DFT results

Task: estimate the r2SCAN+rVV10 on r2SCAN geometries result for decohesion at a (10-10) layer of interstitial helium atoms in AlN (aluminum nitride) (P63mc) (B4 structure, planar density of helium atoms 1.62/nm², equivalent to 1 in 4 primitive cells of the plane, zero net cell charge, atomic layers 1.79 Å apart at the cleavage plane, each half ending in Al and N) (remark: not checked against measurements; may depend on the slab's thickness).
Answer: change in relaxed work of separation per He atom (bulk-to-surface segregation energy, negative if embrittling) -2.09 eV, relative change in relaxed work of separation with respect to the pure crystal -10.4 % and energy per unit cross-sectional area to cleave into two relaxed surfaces 4.70 J/m²